Simulation summary

1. Cl6Rb2Tc (Fm-3m), Vac_Rb⁰ center, 36-atom cell: r2SCAN mean outward relaxation of the nearest neighbours around the defect -0.023 Å, displacement d_max of the most displaced host atom 0.092 Å
2. HfNi4Zr (F-43m), Hf_Zr⁰ center, 24-atom cell: HSE06 density of states N(E) averaged over approximately EF ± 0.4 eV 0.503 states/eV per atom
3. Ag3Al5 (P2/m), neutral Ag vacancy (next to 6 Ag and 6 Al), 32-atom cell, Ag-rich: LDA (remark: doubtful: it includes the strain energy of another functional's geometry) formation energy E_f 0.91 eV
4. famatinite Cu3S4Sb (I-42m), Hf_Sb center, 1 in 4: HSE06 density of states N(E) averaged over approximately EF ± 0.4 eV 0.281 states/eV per atom
5. AgS2Sc (P3m1): SevenNet-0+D3(BJ) (machine-learned potential) V/N 20.1 Å^3/atom
6. Cd3S2Se (R3), As substituting for Se (site 2 of 2), 1 in 4: LDA calculated largest gap near EF 0.708 eV, calculated E_LUMO − E_HOMO 0.000 eV
7. GaMgNiRu (F-43m), Ni_Mg⁰ center, 32-atom cell: mBEEF density of states N(E) averaged over approximately EF ± 0.4 eV 0.442 states/eV per atom
8. CuGaO6Sn2 (R3): MACE-MPA-0 (machine-learned potential) ΔHf -1.52 eV atom⁻¹
9. wurtzite BP, Sn_B center, 6.25% Sn: GFN1-xTB (tight binding) calculated E_LUMO − E_HOMO 0.000 eV
10. KNaLiAu3P2 (R3m): r2SCAN V/N 22.6 Å^3/atom
11. Hf3O8Zr (Pm), N_O center (site 2 of 8), 1 in 16: PBEsol substitutional energy 5.05 eV
12. (010)-oriented BiCuMnSe3 surface (P2_1/m), 7.9 Å film: HISS (remark: not the ground state) electron affinity χ 4.00 eV
13. sphalerite (SZn), Sc_Zn center, 1 in 27: PBEsol (remark: doubtful) substitutional energy -0.51 eV
14. CaFeO5Sb (C2/c), Xe_i⁰ center, 32-atom cell: r²SCAN+rVV10 total spin magnetic moment of the cell 0.000 Bohr magnetons, largest on-site spin moment 3.881 Bohr magnetons
15. TiCoGe (P31m), Ru substituting for Ge (next to 3 Co and 6 Ti), 1 in 9: r2SCAN (remark: doubtful: the reference from which the result counts may be unsound) per-atom volume change ΔV/V0 1.128 %
16. CoIr4 (I4/m): PBEsol+SOC net spin moment 0.25 μB/atom
17. Ga2La2Sn (P4/mbm), Si_Ga center, 1 in 12: r²SCAN+SOC density of states N(E) averaged over approximately EF ± 0.4 eV 0.516 states/eV per atom
18. (100)-oriented Au2Pd5Te surface (I4/mmm), 10.2 Å film: PBEsol vacuum work function 5.01 eV
19. OSiY (R-3m), Vac_O⁰ center, 24-atom cell: r2SCAN mean outward relaxation of the nearest neighbours around the defect 0.072 Å, displacement d_max of the most displaced host atom 0.074 Å
20. BaMgO8S2 (R-3), Vac_Ba⁰ center, 48-atom cell: HSE06 calculated largest gap near EF 7.565 eV, calculated E_LUMO − E_HOMO 0.054 eV, total spin magnetic moment of the cell 2 Bohr magnetons, largest on-site spin moment 0.124 Bohr magnetons
21. PtSe6Sn2 (P-31m): HSE06 calculated largest gap near EF 1.515 eV, calculated E_LUMO − E_HOMO 1.515 eV
22. SSi (Cmc2_1), atomically thin sheet, 1 layer: LDA calculated Eg 0.17 eV
23. Ti5RuAlC3 (R3m), Si substituting for C (site 3 of 3), 1 in 12: r2SCAN substitutional energy 3.83 eV
24. GeInPt5 (P4/mmm), Vac_Pt⁰ center (12-fold site), 28-atom cell, from the pure elements: WC (remark: doubtful: it includes the strain energy of another functional's geometry) formation energy E_f 0.82 eV
25. Sc4RhNi2Zn (R-3m), Ru substituting for Rh, 1 in 4: r²SCAN+rVV10 substitutional energy 0.69 eV
26. Ba5Mg (P4/mmm): r2SCAN density of states N(E) averaged over approximately EF ± 0.2 eV 1.591 states/eV per atom
27. In5Sn2 (C2/m): PBEsol (remark: doubtful) density of states N(E) averaged over approximately EF ± 0.2 eV 0.444 states/eV per atom
28. SnGe5 (P63mc), Bi substituting for Ge (site 4 of 5), 1 in 40: r2SCAN a 4.145 Å, lattice parameter c 20.41 Å, ⟨d⟩ from the doped site to its 4 NNs 2.738 Å, per-atom volume change ΔV/V0 1.732 %
29. (100)-oriented AsCrTe surface (Pca2_1), 9.4 Å film: HSE06 calculated Eg 0.48 eV
30. MgSc5Pt4 (P4/mmm), neutral Mg vacancy, 40-atom cell, from the pure elements: PET-OMat-S (machine-learned potential) formation energy E_f 1.26 eV
31. Cl5InLa4 (C2/m), Vac_La⁰ center (next to 4 Cl and 2 In), 30-atom cell, from the pure elements: HSE06 (remark: doubtful: it includes the strain energy of another functional's geometry) formation energy E_f 0.97 eV
32. (010)-oriented BiInSn3 surface (P2_1/m), 6.0 Å film: r2SCAN vacuum work function 3.96 eV